Relaxed structures from a DFT study of In on Al's site near the interface of amorphous Al2O3 on amorphous In3GaZn2O8

They can include metastable forms and reference structures, such as a clean host or a free molecule. Learned potentials proposed many of the starting structures, and made any amorphous part.

A periodic cell (Al51Ga10In31O158Zn20), relaxed in r2SCAN:
270
Lattice="11 0 0 0 11 0 0 0 26.1985" pbc="T T T"
O 0.374 10.129 0.189
In 8.311 3.493 0.304
O 7.522 9.441 0.258
In 2.533 3.753 0.603
O 5.576 7.104 0.626
Zn 6.889 0.2 0.832
Zn 3.56 0.376 0.771
O 9.26 5.178 0.985
Ga 5.736 5.214 1.06
In 3.494 7.444 1.09
In 9.389 9.144 1.119
O 5.951 3.165 1.159
O 1.346 7.771 1.176
O 3.853 5.204 1.42
In 0.112 6.061 1.428
Zn 0.038 2.479 1.569
O 9.171 2.256 1.708
O 3.284 9.701 1.722
O 3.295 2.065 1.913
Zn 1.343 9.749 1.942
O 1.036 4.006 2.271
O 9.427 7.5 2.43
O 5.846 0.11 2.467
O 0.857 0.835 2.548
O 8.844 10.553 2.585
Zn 8.461 5.717 2.673
In 5.32 2.127 2.82
O 6.532 5.609 2.772
O 3.961 7.279 3.153
Zn 4.119 5.197 3.409
Ga 10.333 0.143 3.492
Ga 2.337 1.567 3.455
Zn 8.86 2.76 3.519
In 4.309 9.492 3.543
O 0.579 6.539 3.621
O 0.233 9.475 3.614
O 7.158 1.989 3.954
O 9.441 4.532 4.016
Ga 10.188 7.749 4.129
O 4.704 3.545 4.237
O 6.163 8.94 4.226
In 7.277 10.714 4.173
O 3.576 0.42 4.268
In 0.648 4.459 4.316
Zn 2.333 7.149 4.275
O 10.024 1.529 4.612
In 6.425 6.899 4.568
O 2.659 5.317 4.828
O 1.776 2.602 4.871
O 8.542 7.153 5.045
O 2.981 8.75 5.195
Zn 1.199 9.5 5.332
In 6.342 2.902 5.648
O 8.846 10.177 5.601
O 6.854 5.011 5.701
O 10.867 8.119 5.891
Zn 4.331 0.526 6.046
O 6.378 0.523 6.014
In 3.186 3.884 6.145
In 8.965 5.04 6.057
O 0.112 4.849 6.322
O 5.18 6.965 6.284
In 9.135 1.063 6.48
Zn 1.21 1.576 6.473
O 4.551 2.391 6.64
O 8.164 2.991 6.785
O 1.297 10.658 6.822
In 8.895 8.438 6.875
Zn 0.412 6.589 7.058
In 3.906 8.306 7.11
Zn 5.867 5.507 7.329
O 10.662 1.867 7.523
O 4.317 10.351 7.633
O 2.14 2.855 7.69
O 9.383 6.455 7.659
O 1.827 7.786 7.836
O 7.173 8.782 8.02
In 6.442 10.801 8.038
O 4.193 4.738 8.102
Ga 0.955 9.489 8.168
O 8.358 0.611 8.426
In 3.994 2.586 8.713
O 10.209 9.153 8.72
In 7.787 2.831 8.884
O 6.863 4.863 8.937
O 5.949 1.748 8.955
In 0.385 3.03 9.007
O 4.361 8.084 9.242
Zn 8.677 5.647 9.262
O 9.52 3.916 9.722
Zn 2.327 7.561 9.787
O 1.815 9.706 9.807
In 6.554 8.196 9.934
In 3.956 10.163 9.877
O 3.236 1.139 10.056
In 4.884 5.22 10.064
In 9.225 0.198 10.24
Ga 10.173 8.097 10.291
O 6.079 10.238 10.251
O 10.839 1.452 10.432
O 1.834 3.638 10.353
O 8.518 7.239 10.414
O 0.55 6.916 10.502
Zn 1.438 0.452 10.645
O 4.636 3.284 10.742
O 7.981 1.835 10.913
Zn 5.996 1.747 10.968
O 3.224 6.322 11.041
O 6.007 6.542 11.186
O 9.781 9.579 11.446
Ga 3.021 2.649 11.565
In 1.483 5.257 11.629
In 9.371 3.108 11.864
O 3.737 9.526 11.984
Zn 7.882 6.434 12.152
O 2.08 1.19 12.365
In 4.437 7.469 12.37
O 10.878 4.381 12.597
O 7.96 4.566 12.572
O 5.262 1.259 12.678
O 2.817 4.02 12.806
O 6.173 8.56 12.753
Zn 5.536 10.372 12.751
Ga 9.864 9.05 13.24
O 9.983 1.483 13.255
O 0.607 8.448 13.328
O 8.68 7.643 13.47
Ga 0.789 1.377 13.626
In 2.451 9.592 13.579
O 3.216 7.545 14.038
Ga 5.847 2.077 14.206
O 5.625 3.926 14.176
Al 7.479 4.237 14.239
Al 0.097 4.238 14.334
Zn 3.735 4.447 14.365
O 7.658 2.455 14.48
In 7.128 8.558 14.608
O 6.349 10.522 14.64
O 1.205 10.886 14.613
O 0.869 2.747 14.806
O 1.374 5.317 14.841
O 9.404 9.964 14.811
O 9.492 4.53 15.009
In 0.914 7.288 14.975
In 9.102 1.129 15.214
O 7.268 5.687 15.346
O 3.038 9.405 15.682
O 4.017 5.777 15.847
O 5.2 1.595 15.919
O 10.053 7.31 15.95
Al 3.683 7.671 15.917
O 5.593 7.687 15.898
Al 8.958 5.915 15.979
Al 6.117 0.092 16.274
O 2.949 3.495 16.288
Al 1.781 10.495 16.298
Al 5.733 5.833 16.362
Al 9.658 9.016 16.354
Al 1.176 2.592 16.585
Al 2.25 5.187 16.567
O 7.956 8.614 16.644
O 2.046 7.049 16.651
O 7.791 0.424 16.79
O 10.319 2.008 16.755
O 2.031 1.101 16.904
Al 4.475 2.874 16.966
O 0.239 9.701 16.954
O 0.53 4.236 17.149
O 5.692 4.176 17.212
O 5.442 9.899 17.377
Al 9.736 3.535 17.487
O 8.843 5.114 17.548
Al 6.425 8.287 17.499
O 7.979 2.859 17.886
O 6.6 6.413 17.936
O 4.025 7.784 17.913
Al 7.215 4.441 18.121
O 2.548 10.212 18.226
Al 7.879 1.198 18.373
O 2.524 5.238 18.375
Al 4.084 9.445 18.395
O 4.165 2.003 18.453
Al 2.497 1.1 18.734
Al 2.662 6.952 18.742
Al 0.791 9.592 18.699
O 1.371 2.531 18.81
Al 1.099 4.359 19.062
O 6.438 0.581 19.214
O 1.296 7.982 19.185
O 10.112 3.453 19.283
O 6.767 8.56 19.252
O 10.111 9.077 19.298
O 9.286 0.849 19.4
O 0.006 5.716 19.506
O 0.757 0.184 19.591
Al 10.839 1.828 19.578
Al 7.177 6.826 19.667
O 7.445 4.75 19.877
Al 10.641 7.418 19.924
Al 5.028 1.538 19.958
Al 9.389 5.031 20.015
O 8.885 6.807 20.035
O 4.5 9.407 20.17
Al 6.35 9.994 20.334
Al 9.443 10.327 20.303
O 3.321 0.873 20.414
O 3.395 6.795 20.421
O 1.842 4.272 20.846
O 5.857 2.855 20.93
O 5.896 6.416 20.853
O 7.94 10.186 21.122
Al 4.76 7.772 21.228
O 0.409 1.897 21.307
Al 6.073 4.67 21.287
O 5.527 0.383 21.439
Al 0.916 0.185 21.499
Al 2.921 5.511 21.52
Al 3.754 10.486 21.522
O 0.092 7.437 21.649
O 2.046 9.826 21.578
O 9.724 4.686 21.737
O 10.38 10.393 21.776
O 6.115 8.773 21.967
Al 1.382 3.095 22.072
O 4.328 4.596 22.159
Al 6.394 1.737 22.258
Al 1.672 8.142 22.379
Al 0.122 5.762 22.547
O 3.603 8.241 22.564
O 8.093 2.139 22.696
O 1.904 6.304 22.721
Al 7.526 9.475 22.68
O 7.123 4.779 22.807
Al 8.682 3.872 22.906
O 2.774 2.404 22.972
O 0.678 4.069 23.296
O 3.929 10.885 23.345
O 0.989 0.424 23.468
Al 4.109 3.444 23.501
O 8.967 8.837 23.493
Al 10.432 9.956 23.465
O 5.549 2.398 23.68
O 7.009 10.949 23.665
Al 2.624 0.893 23.903
O 0.735 8.785 23.876
O 10.146 5.955 24.01
O 4.986 6.365 24.106
Al 8.317 1.187 24.23
Al 6.539 5.697 24.235
Al 4.107 7.829 24.19
Al 5.354 10.717 24.389
O 9.265 3.521 24.549
Al 9.285 7.358 24.494
O 9.775 0.27 24.575
O 7.565 7.042 24.838
O 5.351 9.012 24.82
Al 10.961 4.114 24.891
Al 0.467 0.709 25.347
O 3.984 3.403 25.283
O 2.798 8.02 25.343
O 2.297 0.787 25.588
Al 5.653 2.584 25.597
O 6.569 4.54 25.574
Al 1.008 8.438 25.645
O 7.421 1.741 25.654
O 5.149 0.735 25.832
O 0.328 2.457 25.802
Al 6.538 8.145 25.824
O 10.233 7.847 25.886
O 1.044 5.034 25.976

A periodic cell (Al51Ga10In31O158Zn20), relaxed in r2SCAN:
270
Lattice="11 0 0 0 11 0 0 0 26.1985" pbc="T T T"
O 7.542 9.473 0.249
O 0.34 10.066 0.209
In 8.242 3.52 0.4
In 2.553 3.74 0.647
O 5.545 7.159 0.637
Zn 6.953 0.242 0.821
Zn 3.614 0.332 0.787
O 9.226 5.184 1.013
Ga 5.729 5.266 1.055
In 3.469 7.45 1.109
In 9.398 9.109 1.085
O 5.974 3.193 1.157
O 1.318 7.731 1.166
O 3.851 5.214 1.42
In 0.09 6.029 1.43
Zn 0.045 2.418 1.631
O 9.177 2.237 1.711
O 3.276 9.668 1.744
O 3.293 2.035 1.914
Zn 1.341 9.719 1.958
O 1.037 3.972 2.277
O 5.847 0.112 2.425
O 9.439 7.493 2.412
O 0.861 0.786 2.56
O 8.845 10.528 2.562
Zn 8.452 5.732 2.716
In 5.33 2.119 2.794
O 6.522 5.627 2.763
O 3.932 7.253 3.172
Zn 4.117 5.184 3.422
Ga 10.318 0.094 3.503
Ga 2.336 1.542 3.467
Zn 8.861 2.737 3.53
O 0.564 6.506 3.617
O 0.233 9.439 3.623
In 4.278 9.45 3.578
O 7.159 1.969 3.94
O 9.433 4.51 4.015
Ga 10.186 7.731 4.122
In 7.256 10.696 4.141
O 4.704 3.522 4.201
O 6.151 8.916 4.2
O 3.541 0.37 4.272
In 0.64 4.43 4.321
Zn 2.306 7.117 4.294
O 10.046 1.512 4.593
In 6.406 6.884 4.578
O 2.648 5.286 4.828
O 1.768 2.577 4.88
O 8.534 7.129 5.013
O 2.943 8.716 5.216
Zn 1.174 9.488 5.358
In 6.303 2.884 5.621
O 8.843 10.163 5.554
O 6.836 4.999 5.69
O 10.848 8.093 5.894
Zn 4.289 0.51 6.047
O 6.319 0.482 5.964
In 8.948 5 6.06
In 3.133 3.892 6.198
O 0.103 4.831 6.314
O 5.139 6.93 6.272
In 9.147 1.05 6.448
Zn 1.175 1.572 6.498
O 4.511 2.384 6.614
O 8.129 2.956 6.733
In 8.88 8.414 6.846
O 1.222 10.646 6.848
Zn 0.379 6.559 7.072
In 3.868 8.257 7.125
Zn 5.84 5.481 7.324
O 10.619 1.929 7.515
O 9.354 6.425 7.649
O 4.276 10.309 7.618
O 2.115 2.82 7.718
O 1.788 7.745 7.855
O 7.146 8.734 7.964
In 6.409 10.748 7.978
O 4.155 4.721 8.093
Ga 0.935 9.453 8.189
O 8.327 0.555 8.338
In 3.98 2.552 8.703
O 10.178 9.137 8.739
In 7.748 2.777 8.829
O 5.924 1.687 8.892
O 6.821 4.823 8.916
In 0.373 3 9.078
O 4.345 8.032 9.235
Zn 8.646 5.585 9.251
O 9.441 3.833 9.673
Zn 2.267 7.492 9.816
O 1.812 9.644 9.819
In 6.536 8.144 9.883
In 3.949 10.111 9.867
O 3.242 1.092 10.049
In 9.241 0.089 10.107
In 4.838 5.188 10.075
O 6.073 10.191 10.203
Ga 10.142 8.038 10.304
O 10.837 1.34 10.375
O 1.871 3.641 10.366
O 8.481 7.19 10.382
O 0.504 6.857 10.539
Zn 1.445 0.393 10.651
O 4.663 3.226 10.701
O 7.938 1.682 10.838
Zn 5.96 1.625 10.905
O 3.198 6.293 11.068
O 5.979 6.525 11.171
O 9.704 9.531 11.411
Ga 3.039 2.607 11.539
In 9.21 2.956 11.828
In 1.475 5.215 11.775
O 3.768 9.543 11.991
Zn 7.858 6.439 12.144
O 2.089 1.144 12.354
O 10.849 3.969 12.374
In 4.42 7.475 12.354
O 7.941 4.561 12.546
O 5.305 1.221 12.676
O 2.933 3.936 12.808
O 6.187 8.516 12.771
Zn 5.574 10.335 12.765
Ga 9.86 9.102 13.214
O 9.979 1.369 13.263
O 0.64 8.653 13.296
O 8.723 7.639 13.458
Ga 0.786 1.437 13.585
In 2.49 9.709 13.599
O 1.085 5.571 13.911
O 3.25 7.613 14.043
Al 10.985 4.244 14.091
Ga 5.898 2.066 14.182
O 5.68 3.913 14.212
Al 7.521 4.25 14.231
O 7.71 2.45 14.436
Zn 3.807 4.419 14.355
In 7.157 8.523 14.611
O 1.276 0.021 14.664
O 0.914 2.885 14.702
O 6.387 10.494 14.655
In 0.92 7.323 14.826
O 9.414 9.955 14.822
O 9.472 4.565 14.926
In 9.124 1.099 15.201
O 7.289 5.734 15.32
O 3.008 9.413 15.727
O 4.057 5.77 15.847
O 5.25 1.585 15.909
Al 8.994 5.96 15.925
O 10.109 7.329 15.921
Al 3.659 7.671 15.898
O 5.594 7.702 15.934
Al 6.155 0.079 16.28
O 3.025 3.519 16.256
Al 1.797 10.565 16.329
Al 1.208 2.655 16.447
Al 5.773 5.86 16.355
Al 9.704 9.018 16.35
O 2.01 6.901 16.466
O 7.999 8.601 16.649
O 10.376 2.088 16.664
Al 2.418 5.172 16.736
O 7.827 0.434 16.797
O 2.034 1.19 16.936
Al 4.552 2.871 16.949
O 0.254 9.755 16.971
O 0.68 4.301 17.069
O 5.741 4.194 17.196
Al 9.772 3.562 17.445
O 5.461 9.893 17.389
O 8.888 5.139 17.49
Al 6.473 8.302 17.503
O 8.027 2.89 17.862
O 6.625 6.426 17.941
O 3.925 7.791 17.912
Al 7.26 4.474 18.104
O 2.567 10.288 18.235
Al 7.906 1.234 18.367
Al 4.077 9.457 18.381
O 4.213 2.058 18.458
O 2.601 5.274 18.495
Al 2.538 1.181 18.747
Al 0.814 9.643 18.708
O 1.426 2.592 18.92
Al 2.701 6.978 18.912
Al 1.124 4.385 19.113
O 6.459 0.619 19.186
O 10.176 3.502 19.218
O 1.323 8.024 19.174
O 6.781 8.57 19.257
O 10.135 9.111 19.301
O 9.317 0.903 19.391
O 0.034 5.766 19.444
O 0.761 0.22 19.617
Al 10.876 1.873 19.603
Al 7.196 6.838 19.681
O 7.484 4.783 19.861
Al 10.658 7.454 19.912
Al 5.073 1.584 19.978
Al 9.424 5.062 19.974
O 8.912 6.832 20.026
O 4.51 9.419 20.165
Al 6.362 10.028 20.311
Al 9.469 10.375 20.292
O 3.352 0.925 20.416
O 3.397 6.828 20.546
O 1.804 4.356 20.94
O 5.908 6.433 20.865
O 5.903 2.88 20.968
O 7.955 10.23 21.088
O 0.399 1.923 21.343
Al 6.114 4.682 21.318
Al 4.796 7.808 21.291
O 5.559 0.413 21.411
Al 0.923 0.21 21.518
Al 3.777 10.532 21.505
Al 2.923 5.544 21.65
O 0.135 7.445 21.631
O 2.064 9.859 21.578
O 9.819 4.66 21.65
O 10.383 10.417 21.781
O 6.137 8.822 21.983
Al 1.353 3.125 22.117
O 4.341 4.61 22.207
Al 6.485 1.728 22.308
Al 1.682 8.177 22.402
Al 0.098 5.776 22.545
O 3.604 8.286 22.596
O 8.15 2.302 22.699
Al 7.53 9.59 22.674
O 7.16 4.876 22.83
O 1.872 6.333 22.831
O 2.748 2.432 23.018
Al 8.795 4.104 22.988
O 3.965 10.935 23.317
O 0.623 4.073 23.361
O 1.004 0.432 23.472
Al 4.121 3.434 23.52
O 8.94 8.898 23.498
Al 10.409 9.992 23.469
O 7.019 0.095 23.595
O 5.567 2.421 23.693
O 9.797 5.895 23.789
Al 2.639 0.885 23.911
O 0.714 8.81 23.875
O 4.96 6.425 24.111
Al 6.513 5.76 24.245
Al 4.106 7.9 24.223
Al 8.501 1.485 24.265
Al 9.206 7.376 24.442
Al 5.394 10.797 24.366
O 9.804 0.322 24.591
O 9.314 3.367 24.612
O 5.35 9.092 24.83
O 7.512 7.108 24.863
Al 0.038 3.863 24.984
O 3.981 3.396 25.304
Al 0.514 0.613 25.374
O 2.782 8.046 25.358
O 2.334 0.637 25.587
Al 5.66 2.592 25.598
O 6.562 4.598 25.579
Al 0.989 8.405 25.635
O 7.434 1.785 25.665
O 5.166 0.768 25.836
O 10.231 7.768 25.816
Al 6.511 8.209 25.845
O 0.435 2.34 25.871
O 0.996 4.963 25.983

A periodic cell (Al51Ga10In31O158Zn20), relaxed in r2SCAN:
270
Lattice="11 0 0 0 11 0 0 0 26.1985" pbc="T T T"
O 7.537 9.484 0.241
O 0.328 10.076 0.207
In 8.247 3.537 0.379
In 2.554 3.752 0.638
O 5.548 7.178 0.636
Zn 6.928 0.247 0.794
Zn 3.593 0.339 0.762
O 9.223 5.195 1.022
Ga 5.732 5.285 1.041
O 5.974 3.208 1.144
In 3.467 7.463 1.096
In 9.394 9.112 1.064
O 1.312 7.743 1.157
O 3.852 5.227 1.416
In 0.087 6.04 1.41
Zn 0.047 2.426 1.617
O 9.178 2.25 1.697
O 3.27 9.68 1.739
O 3.293 2.034 1.914
Zn 1.332 9.715 1.957
O 1.04 3.98 2.271
O 5.854 0.115 2.426
O 9.446 7.507 2.411
O 0.864 0.792 2.557
O 8.859 10.516 2.57
Zn 8.458 5.738 2.724
In 5.337 2.127 2.775
O 6.523 5.636 2.758
O 3.92 7.268 3.169
Zn 4.112 5.187 3.413
Ga 10.332 0.091 3.501
Ga 2.34 1.537 3.47
Zn 8.865 2.736 3.517
O 0.564 6.513 3.619
In 4.269 9.449 3.574
O 0.257 9.444 3.656
O 7.16 1.97 3.935
O 9.436 4.506 4.022
Ga 10.197 7.744 4.122
In 7.266 10.695 4.131
O 4.699 3.519 4.198
O 6.143 8.925 4.213
O 3.529 0.354 4.289
In 0.639 4.437 4.318
Zn 2.301 7.119 4.297
O 10.038 1.505 4.59
In 6.409 6.887 4.565
O 2.651 5.282 4.827
O 1.764 2.567 4.89
O 8.54 7.129 5.011
O 2.928 8.71 5.245
Zn 1.168 9.495 5.419
In 6.305 2.89 5.608
O 8.843 10.156 5.568
O 6.85 4.999 5.675
O 10.838 8.092 5.921
Zn 4.332 0.479 6.041
O 6.356 0.479 5.982
In 8.957 4.998 6.069
In 3.138 3.866 6.18
O 0.105 4.856 6.313
O 5.149 6.917 6.26
In 9.145 1.052 6.444
Zn 1.166 1.569 6.521
O 4.52 2.356 6.604
O 8.114 2.962 6.738
In 8.874 8.396 6.833
O 1.134 10.644 6.926
Zn 0.375 6.564 7.104
In 3.862 8.218 7.129
Zn 5.87 5.48 7.314
O 10.587 2.052 7.458
O 4.327 10.266 7.609
O 2.126 2.811 7.738
O 9.34 6.426 7.681
O 1.763 7.749 7.911
O 7.187 8.718 7.993
In 6.449 10.734 7.994
O 4.176 4.691 8.053
O 8.354 0.567 8.349
Ga 0.893 9.446 8.279
In 4.01 2.517 8.684
In 7.772 2.793 8.823
O 5.958 1.687 8.931
O 6.837 4.851 8.924
O 10.16 9.154 8.924
In 0.376 2.998 9.075
O 4.412 7.957 9.206
Zn 8.646 5.647 9.316
O 9.452 3.878 9.726
In 3.984 10.053 9.83
Zn 2.219 7.516 9.882
In 6.587 8.057 9.889
O 1.842 9.613 9.876
O 3.299 1.028 9.96
In 4.758 5.248 10.016
In 9.274 0.066 10.111
O 6.128 10.1 10.231
O 10.901 1.285 10.299
O 1.8 3.734 10.395
Ga 10.116 8.09 10.546
Zn 1.548 0.44 10.634
O 0.46 6.872 10.631
O 8.489 7.164 10.587
O 4.61 3.273 10.7
O 7.973 1.702 10.844
Zn 5.958 1.746 10.933
O 3.171 6.31 11.068
O 5.973 6.453 11.191
Ga 3.007 2.778 11.566
O 9.638 9.604 11.593
In 9.136 3.081 11.788
In 1.4 5.27 11.814
O 3.879 9.454 11.939
O 2.184 1.273 12.304
Zn 7.785 6.466 12.404
In 4.509 7.41 12.378
Zn 5.791 10.21 12.376
O 5.416 1.036 12.599
O 10.909 3.526 12.575
O 7.908 4.518 12.677
O 6.394 8.449 12.764
O 2.863 4.069 12.87
O 0.717 8.816 13.306
Ga 10.323 10.015 13.306
O 10.214 0.89 13.374
Ga 0.956 1.561 13.609
In 2.685 9.669 13.614
O 0.67 5.703 13.725
O 3.311 7.583 13.999
O 5.582 3.488 14.143
O 8.515 7.041 14.114
Ga 5.997 1.624 14.24
Al 10.969 4.192 14.21
Al 7.286 4.011 14.258
O 7.803 2.273 14.366
Zn 3.84 4.213 14.446
O 1.492 0.06 14.606
In 7.274 8.645 14.656
O 6.424 10.615 14.727
O 0.992 2.9 14.828
In 0.766 7.387 14.807
O 9.371 9.878 14.903
O 9.582 4.409 15.248
In 9.201 1.08 15.369
O 7.14 5.319 15.461
Al 8.863 6.042 15.713
O 3.105 9.385 15.726
O 4.064 5.721 15.813
Al 3.684 7.626 15.85
O 5.634 7.658 15.918
O 5.31 1.531 16.051
O 10.154 7.301 16.099
O 3.056 3.501 16.316
O 2.019 6.883 16.308
Al 1.893 10.549 16.3
Al 6.216 0.054 16.432
Al 5.722 5.817 16.431
Al 9.722 8.967 16.466
Al 1.268 2.654 16.612
Al 2.434 5.188 16.718
O 7.998 8.63 16.725
O 10.434 2.1 16.754
O 7.896 0.405 16.899
O 2.103 1.151 16.929
O 0.313 9.775 16.913
Al 4.568 2.834 17.025
O 0.719 4.371 17.03
Al 9.79 3.762 17.2
O 5.651 4.193 17.36
O 5.477 9.835 17.43
O 8.853 5.292 17.488
Al 6.473 8.257 17.519
O 8.043 2.948 17.736
O 3.899 7.751 17.891
O 6.575 6.439 17.97
Al 7.283 4.519 18.055
O 2.596 10.259 18.233
Al 7.914 1.343 18.39
Al 4.08 9.404 18.383
O 4.171 2.024 18.515
O 2.587 5.309 18.476
Al 0.837 9.666 18.659
Al 2.523 1.147 18.758
O 1.43 2.625 18.77
Al 2.689 6.986 18.934
O 10.198 3.581 19.089
Al 1.087 4.427 19.053
O 6.456 0.67 19.169
O 1.318 8.05 19.156
O 10.129 9.163 19.223
O 6.768 8.563 19.282
O 9.308 0.973 19.41
O 0.051 5.822 19.445
O 0.784 0.271 19.52
Al 10.856 1.94 19.481
Al 7.193 6.834 19.692
O 7.484 4.792 19.843
Al 9.423 5.094 19.883
Al 10.64 7.496 19.884
Al 5.048 1.588 20.005
O 8.909 6.868 20.02
O 4.505 9.416 20.165
Al 9.453 10.413 20.248
Al 6.356 10.041 20.289
O 3.293 0.926 20.47
O 3.401 6.843 20.551
O 1.812 4.356 20.892
O 5.911 6.436 20.883
O 5.896 2.882 20.979
O 7.95 10.252 21.065
O 0.416 1.96 21.236
Al 6.127 4.683 21.295
Al 4.808 7.813 21.296
Al 0.943 0.25 21.422
O 5.548 0.413 21.397
O 2.037 9.857 21.541
Al 3.757 10.507 21.508
O 9.81 4.678 21.585
Al 2.916 5.54 21.626
O 0.112 7.494 21.609
O 10.4 10.454 21.713
O 6.136 8.835 21.997
Al 1.343 3.14 22.073
O 4.333 4.622 22.205
Al 6.487 1.729 22.306
Al 1.666 8.193 22.372
Al 0.071 5.799 22.478
O 3.596 8.32 22.586
O 8.151 2.319 22.685
Al 7.535 9.613 22.654
O 7.159 4.881 22.82
O 1.847 6.344 22.785
Al 8.807 4.133 22.949
O 2.727 2.458 23.012
O 0.595 4.08 23.317
O 3.949 10.947 23.308
O 0.984 0.46 23.424
Al 10.436 10.04 23.408
Al 4.113 3.442 23.507
O 8.96 8.938 23.466
O 7.008 0.114 23.577
O 5.557 2.421 23.689
O 9.777 5.917 23.734
Al 2.616 0.9 23.877
O 0.717 8.841 23.858
O 4.963 6.456 24.106
Al 6.516 5.781 24.222
Al 4.098 7.926 24.21
Al 8.511 1.519 24.251
Al 5.384 10.816 24.349
Al 9.21 7.407 24.398
O 9.806 0.344 24.567
O 9.315 3.389 24.594
O 7.515 7.138 24.833
O 5.334 9.117 24.834
Al 0.046 3.866 24.952
O 3.979 3.409 25.298
O 2.774 8.052 25.35
Al 0.501 0.621 25.357
O 2.32 0.634 25.556
O 7.433 1.803 25.65
Al 5.657 2.603 25.585
O 6.566 4.628 25.572
Al 0.981 8.42 25.614
O 5.163 0.779 25.833
O 10.229 7.769 25.792
Al 6.506 8.223 25.824
O 0.435 2.348 25.856
O 0.993 4.966 25.966
